Computed values

amorphous gallium-zinc oxide (2:1 Ga:Zn), O atom (bonded to 1 Ga and 2 Zn; 3.45 Å from the defect) at an O vacancy (charge 0; the missing O was bonded to 2 Ga and 1 Zn; nearest metals Ga at 1.5 Å, Ga at 1.6 Å, Zn at 2.4 Å, Zn at 3.1 Å and Ga at 3.2 Å) by LAK on r2SCAN geometries (remark: such values missed their lab check; a learned potential made the glass) -> NQCC C_Q for ¹⁷O 4.14 MHz
amorphous gallium-zinc oxide (5:1 Ga:Zn), O atom (bonded to 2 Ga and 1 Zn; 3.02 Å from the defect) at an O vacancy (charge +2; the missing O was bonded to 3 Ga; nearest metals Ga at 1.5 Å, Ga at 2.0 Å, Ga at 2.8 Å, Ga at 3.0 Å and Ga at 3.4 Å) by LAK on r2SCAN geometries (remark: such values missed their lab check; a learned potential made the glass) -> NQCC C_Q for ¹⁷O 4.69 MHz
amorphous In-Zn oxide (In:Zn = 1:2), O atom (bonded to 2 In and 2 Zn; 3.50 Å from the defect) at an O vacancy holding two H (charge 0; as two H on metals; the missing O was bonded to 1 In and 3 Zn; nearest metals Zn at 1.8 Å, In at 1.8 Å, Zn at 2.2 Å, Zn at 2.7 Å and In at 3.2 Å) by HSE06 on r2SCAN geometries (remark: such values missed their lab check; a learned potential made the glass) -> NQCC C_Q for ¹⁷O -3.57 MHz
amorphous In-Ga oxide (In:Ga = 1:2), O atom (bonded to 2 In and 1 Ga; 2.61 Å from the defect) at an O vacancy holding two H (charge +2; as one H on metal and a hydroxyl; the missing O was bonded to 2 Ga; nearest metals Ga at 1.8 Å, Ga at 2.0 Å, Ga at 2.7 Å, In at 3.3 Å and In at 3.5 Å) by DFT (r2SCAN) (remark: such values missed their lab check; a learned potential made the glass) -> NQCC C_Q for ¹⁷O 5.77 MHz, η (EFG) 0.51